| formula | space group | system | method | remark | result |
|---|---|---|---|---|---|
| AuCr2SbO4 | P3 | - | r²SCAN+U+rVV10 | - | formation energy -1.75 eV per atom |
| Zn3O2(CO3) | C2 | - | r²SCAN+rVV10 | - | net magnetic moment 0.00 μB per atom |
| Ba2ThGeO6(210) slab | Fm-3m | - | r2SCAN | - | surface energy 1.01 J/m² |
| AlTi4Mo16Se12S20 | P-43m | - | r2SCAN | the magnetic order is undecided | net magnetic moment 0.06 μB per atom |
| CaNiC | P21/m | without spin polarization | r2SCAN | - | formation energy -0.06 eV per atom |
| Ba2CuNiMn2N3 | Immm | - | r2SCAN | the magnetic order is undecided | largest atomic moment 3.43 μB; magnetisation 0.00 T; size of the spin polarisation at Fermi level 0.00 %; lead of parallel spins over the best other order -748 meV per magnetic atom |
| AuGeN | P21/m | - | PET-MAD, harmonic, on a structure that the potential relaxed and DFT didn't | - | lowest optical phonon at Γ (negative if imaginary) by a learned potential 7 cm⁻¹; highest phonon at Γ without the LO shift by a learned potential 912 cm⁻¹; lowest phonon among the waves that double the cell (negative if imaginary) by a learned potential -33 cm⁻¹; most imaginary phonon (negative, or 0 if there is none) by a learned potential -33 cm⁻¹; top of the phonon spectrum by a learned potential 934 cm⁻¹ |
| MgV2Pd2(101) slab | I4/mmm | - | PBEsol | - | work function 4.32 eV |